According to DFT-PBEsol, InAl2As3 (space group P3m1) has a harmonic mean of the directional hole effective masses of 0.157 m_0, a Hill shear modulus of 34.34 GPa, a Young's modulus (Voigt–Reuss–Hill average) of 87.78 GPa, a C11 of 118.1 GPa and a C12 of 42.88 GPa.

At the DFT-PBEsol level, K4Bi3 (space group Cmcm) shows an average volume per atom of 41.8 Å^3/atom.

According to MACE-MPA-0 (machine-learned potential), Pb6HgZnSe8 (space group P2/m) (remark: without LO-TO splitting) has a maximum zone-center phonon frequency (no LO-TO splitting) of 298 cm-1.

At the DFT-r2SCAN level, NaCdSb (space group Pnma) (biaxially strained by +2.4% in the (100) plane, cell otherwise fixed) shows a mean nearest-neighbor separation of 3.054 Å, a shortest center-to-vertex distance in the Cd coordination polyhedron of 2.950 Å and a largest Cd–ligand distance in the first coordination shell of 2.984 Å.

According to DFT-PBEsol, WSnS4 (space group Cmmm) (at a pressure of 3 GPa) has an electronic DOS in a window of about ±0.2 eV centered on the Fermi energy of 0.442 states/eV per atom.

According to rev-vdW-DF2, SnPt2Te6 (space group P-3m1) has a length of lattice vector a of 4.114 Å, a lattice constant c of 16.53 Å, a theoretical density of 8.736 g/cm³ and a mean nearest-neighbor separation of 2.824 Å.

At the DFT-PBEsol level, ordered Sc0.5Ga0.5N (space group R-3m) (under biaxial strain of -1% in the (0001) plane) shows an energy difference ΔE with respect to the unstrained lattice of 3.389 meV/atom and a mean in-plane stress σ∥ (positive = tensile) of -5.383 GPa.

According to GW (G₀W₀@PBE), Na2PtH6 (space group Fm-3m) (under biaxial strain of +3% in the (001) plane) has a calculated smallest direct gap of 6.559 eV.